DFT results

amorphous InGaZnO$_4$ surface at a coverage of 6.9 OH per nm², surface Zn atom (bonded to 4 O; 2.6 Å below the adsorbate-free surface's top heavy atom) beside intact adsorbed pyridine, coverage 0.86 per nm²
functional: HSE06 ΔSCF on r2SCAN+rVV10 geometries
remark: its lab check passed, but had no case like this; one small patch, and a learned potential made the glass; the surface is metastable, as it has a lower form; a bond of the surface opens
E$_B$(Zn 2p3/2) − E$_B$(substrate Zn 2p3/2): -0.10 eV